Computed values

When an O atom (bonded to 1 Ga and 3 Zn; 2.93 Å from the defect) at an O vacancy (charge 0; the missing O was bonded to 2 Ga and 1 Zn; nearest metals Zn at 1.6 Å, Ga at 1.8 Å, Ga at 1.8 Å, Zn at 3.2 Å and In at 3.4 Å) in a-InGaZnO4 cooled at a rate of 270 × 10¹² K/s is calculated with r2SCAN (remark: such values missed their lab check; a learned potential made the glass; the sign means little, as η is near 1), the quadrupole coupling C_Q of ¹⁷O is 2.33 MHz and the field-gradient asymmetry η is 1.